DFT-LDA gives manganese hexafluorotitanate in Fm-3m, #225 a VRH shear modulus G of 31.20 GPa, a Hill-averaged Young's modulus of 84.70 GPa, an elastic tensor component C11 of 229.4 GPa, an elastic tensor component C12 of 34.01 GPa, an elastic tensor component C44 of 10.83 GPa and a largest single-site spin moment (m_max) of 4.458 Bohr magnetons.
MACE-MPA-0 (machine-learned potential) predicts that CrIr in P4/mmm, #123 has a VRH shear modulus G of 176.9 GPa, a Hill-averaged Young's modulus of 427.8 GPa, an elastic tensor component C11 of 483.5 GPa, an elastic tensor component C12 of 69.70 GPa, an elastic tensor component C13 of 158.1 GPa and an elastic tensor component C33 of 473.3 GPa.
PET-OMat-S (machine-learned potential) predicts that NbZn2 in I4/mmm, #139 has a VRH shear modulus G of 58.48 GPa, a Hill-averaged Young's modulus of 150.5 GPa, a Poisson's ratio (Voigt–Reuss–Hill average) of 0.287, a longitudinal wave velocity of the polycrystalline aggregate of 4.979 km s⁻¹, a transverse wave speed cT in a polycrystalline solid of 2.722 km s⁻¹ and a Debye temperature from elastic wave velocities of 361.0 K.
PET-MAD-S 1.6 (machine-learned potential) predicts that WCu2Al8 in C2/m, #12 has a VRH shear modulus G of 51.19 GPa, a Hill-averaged Young's modulus of 133.2 GPa, a Poisson's ratio (Voigt–Reuss–Hill average) of 0.301, a longitudinal wave velocity of the polycrystalline aggregate of 5.750 km s⁻¹, a transverse wave speed cT in a polycrystalline solid of 3.068 km s⁻¹ and a Debye temperature from elastic wave velocities of 417.3 K.
PET-OMat-S (machine-learned potential) gives LiMgLa2Ru2Si4 in C222, #21 a VRH shear modulus G of 45.36 GPa, a Hill-averaged Young's modulus of 117.4 GPa, a Poisson's ratio (Voigt–Reuss–Hill average) of 0.294, a longitudinal wave velocity of the polycrystalline aggregate of 5.271 km s⁻¹, a transverse wave speed cT in a polycrystalline solid of 2.845 km s⁻¹ and a Debye temperature from elastic wave velocities of 357.6 K.
MACE-MPA-0 (machine-learned potential) gives HfSn3S4Te4 in C2, #5 a VRH shear modulus G of 13.16 GPa, a Hill-averaged Young's modulus of 33.74 GPa, a Poisson's ratio (Voigt–Reuss–Hill average) of 0.282, a longitudinal wave velocity of the polycrystalline aggregate of 2.798 km s⁻¹, a transverse wave speed cT in a polycrystalline solid of 1.542 km s⁻¹ and a Debye temperature from elastic wave velocities of 165.9 K.
GGA-PBEsol gives SrPdCl6 in R-3 a VRH shear modulus G of 9.03 GPa, a Hill-averaged Young's modulus of 24.33 GPa, an elastic tensor component C11 of 38.83 GPa, an elastic tensor component C12 of 17.74 GPa and an elastic tensor component C13 of 20.23 GPa.
Stillinger-Weber (force field) gives Cd7STe6 in I-4m2, #119 a VRH shear modulus G of 21.64 GPa, a Hill-averaged Young's modulus of 55.92 GPa, an elastic tensor component C11 of 75.35 GPa, an elastic tensor component C12 of 25.25 GPa, an elastic tensor component C13 of 33.65 GPa and an elastic tensor component C33 of 67.90 GPa.
MEAM (force field) gives Fe5Co4Ni in P4/m, #83 a VRH shear modulus G of 72.54 GPa, a Hill-averaged Young's modulus of 195.0 GPa, an elastic tensor component C11 of 317.5 GPa, an elastic tensor component C12 of 115.3 GPa, an elastic tensor component C13 of 192.9 GPa and an elastic tensor component C33 of 239.5 GPa.
PET-OMAD-S (machine-learned potential) gives Pb2SnCdTe4 in R3m (R3m order with 30% unlike pairs) a VRH shear modulus G of 16.75 GPa, a Hill-averaged Young's modulus of 44.44 GPa, an ω_max(Γ) of the simulation cell of 129.5 cm⁻¹, a ΔE relative to the R-3m configuration of -0.407 meV atom⁻¹, a Poisson's ratio (Voigt–Reuss–Hill average) of 0.326 and a longitudinal wave velocity of the polycrystalline aggregate of 2.901 km s⁻¹.
MACE-MPA-0 (machine-learned potential) predicts that fcc nickel has a VRH shear modulus G of 94.93 GPa, a Hill-averaged Young's modulus of 248.4 GPa, an elastic tensor component C11 of 290.1 GPa, an elastic tensor component C12 of 179.1 GPa, an elastic tensor component C44 of 136.0 GPa and a Poisson's ratio (Voigt–Reuss–Hill average) of 0.308. Experimentally, it has a shear modulus of 80 GPa, a Young's modulus of 210 GPa (fcc), a C11 of 250 GPa (298 K), a C12 of 147.3 GPa (fcc), a C44 of 124.2 GPa (fcc) and a Poisson's ratio of 0.31 (fcc, 298 K).
PET-OMAD-S (machine-learned potential) gives YSc3In2N6 in Amm2 a VRH shear modulus G of 114.1 GPa, a Hill-averaged Young's modulus of 282.6 GPa, a Poisson's ratio (Voigt–Reuss–Hill average) of 0.238, a longitudinal wave velocity of the polycrystalline aggregate of 7.383 km s⁻¹, a transverse wave speed cT in a polycrystalline solid of 4.328 km s⁻¹ and a Debye temperature from elastic wave velocities of 620.4 K.
PET-OMAD-S (machine-learned potential) gives Pt4In3Tl in Fmmm (remark: doubtful: it relaxed to a cell whose proportions differ from the given one's by over 8%) a VRH shear modulus G of 22.77 GPa, a Hill-averaged Young's modulus of 64.74 GPa, a Poisson's ratio (Voigt–Reuss–Hill average) of 0.422, a longitudinal wave velocity of the polycrystalline aggregate of 3.297 km s⁻¹, a transverse wave speed cT in a polycrystalline solid of 1.212 km s⁻¹ and a Debye temperature from elastic wave velocities of 156.9 K.
PET-OMat-S (machine-learned potential) predicts that V2IrNi2Si4 in P3m1, #156 has a VRH shear modulus G of 44.30 GPa, a Hill-averaged Young's modulus of 121.8 GPa, an elastic tensor component C11 of 209.0 GPa, an elastic tensor component C12 of 145.0 GPa, an elastic tensor component C13 of 128.4 GPa and an elastic tensor component C33 of 236.4 GPa.
PET-OMAD-S (machine-learned potential) gives AuLiS in Cmcm a VRH shear modulus G of 7.67 GPa, a Hill-averaged Young's modulus of 21.09 GPa, a Poisson's ratio (Voigt–Reuss–Hill average) of 0.374, a longitudinal wave velocity of the polycrystalline aggregate of 2.352 km s⁻¹, a transverse wave speed cT in a polycrystalline solid of 1.054 km s⁻¹ and a Debye temperature from elastic wave velocities of 132.9 K.
PET-MAD-S 1.6 (machine-learned potential) predicts that YInF6 in R-3 has a VRH shear modulus G of 16.11 GPa, a Hill-averaged Young's modulus of 32.99 GPa, an elastic tensor component C11 of 30.10 GPa, an elastic tensor component C12 of -12.50 GPa, an elastic tensor component C13 of 13.17 GPa and an elastic tensor component C33 of 46.72 GPa.
SevenNet-0 (machine-learned potential) predicts that BaSiOSe2 in P2_12_12_1, #19 has a VRH shear modulus G of 9.63 GPa, a Hill-averaged Young's modulus of 25.32 GPa, a Poisson's ratio (Voigt–Reuss–Hill average) of 0.314, a longitudinal wave velocity of the polycrystalline aggregate of 2.898 km s⁻¹, a transverse wave speed cT in a polycrystalline solid of 1.509 km s⁻¹ and a Debye temperature from elastic wave velocities of 168.3 K.
SG4 predicts that tin dioxide in Pbca, #61 has a VRH shear modulus G of 71.35 GPa, a Hill-averaged Young's modulus of 187.0 GPa, a Poisson's ratio (Voigt–Reuss–Hill average) of 0.310, a longitudinal wave velocity of the polycrystalline aggregate of 6.301 km s⁻¹ and a transverse wave speed cT in a polycrystalline solid of 3.304 km s⁻¹. Experimentally, SnO2 (P42/mnm) has a Young's modulus of 236 GPa (298 K) and a Poisson's ratio of 0.29 (298 K). Experimentally, SnO2 (rutile, P42/mnm) has a shear modulus of 101.8 GPa, a longitudinal speed of sound of 6.91 km/s (polycrystal) and a transverse speed of sound of 3.75 km/s (polycrystal).
PET-OMat-S (machine-learned potential) predicts that Ni6ZnIn in P-6m2, #187 has a VRH shear modulus G of 57.42 GPa, a Hill-averaged Young's modulus of 154.2 GPa, an elastic tensor component C11 of 239.7 GPa, an elastic tensor component C12 of 134.5 GPa, an elastic tensor component C13 of 108.6 GPa and an elastic tensor component C33 of 285.9 GPa.
SevenNet-l3i5 (machine-learned potential) predicts that Ca4Nb2O9 in P6_3/m, #176 has a VRH shear modulus G of 44.78 GPa, a Hill-averaged Young's modulus of 116.4 GPa, an elastic tensor component C11 of 194.5 GPa, an elastic tensor component C12 of 97.15 GPa, an elastic tensor component C13 of 52.65 GPa and an elastic tensor component C33 of 120.4 GPa.
PET-MAD-S 1.6 (machine-learned potential) gives Ir3Rh3Pt2Al8 in C2/m, #12 (remark: doubtful: it relaxed to a cell whose proportions differ from the given one's by over 8%) a VRH shear modulus G of 69.71 GPa, a Hill-averaged Young's modulus of 185.2 GPa, a ΔE relative to the Fmm2 ordered structure (57% unlike pairs) of -1.803 meV atom⁻¹, a Poisson's ratio (Voigt–Reuss–Hill average) of 0.328, a longitudinal wave velocity of the polycrystalline aggregate of 4.906 km s⁻¹ and a transverse wave speed cT in a polycrystalline solid of 2.480 km s⁻¹.
PET-OMat-S (machine-learned potential) gives Ti2Co2Ag in P4/mbm, #127 a VRH shear modulus G of 56.60 GPa, a Hill-averaged Young's modulus of 150.2 GPa, an elastic tensor component C11 of 217.3 GPa, an elastic tensor component C12 of 124.7 GPa, an elastic tensor component C13 of 94.01 GPa and an elastic tensor component C33 of 244.7 GPa.
rVV10 predicts that C3H3FN2O3 in P2_1/m, #11 has a VRH shear modulus G of 3.88 GPa, a Hill-averaged Young's modulus of 10.50 GPa and a Poisson's ratio (Voigt–Reuss–Hill average) of 0.353.
GGA-PBEsol predicts that NpCl3 in P63/m has a VRH shear modulus G of 21.56 GPa, a Hill-averaged Young's modulus of 54.68 GPa, an elastic tensor component C11 of 58.91 GPa, an elastic tensor component C12 of 20.48 GPa, an elastic tensor component C13 of 33.08 GPa and an elastic tensor component C33 of 69.08 GPa.